Computed values

MoGeSi (I4mm, no. 107), (110) facet, 4.6 Å thick layer
functional: LDA
remark: doubtful: it includes the strain energy of another functional's geometry
surface energy: 2.3 J/m2

GaAl4N5 (R3m)
functional: MACE-MPA-0 (machine-learned potential)
bulk modulus: 193 GPa